- A15 V<sub>3</sub>Si: rSCAN (remark: doubtful) density of states N(E) averaged over approximately E<sub>F</sub> ± 0.4 eV 1.098 states/eV per atom
- trigonal MoWN<sub>2</sub> (molybdenum tungsten nitride) (P3m1, trigonal), 4 + 4 superlattice: r²SCAN density of states N(E) averaged over approximately E<sub>F</sub> ± 0.4 eV 0.345 states/eV per atom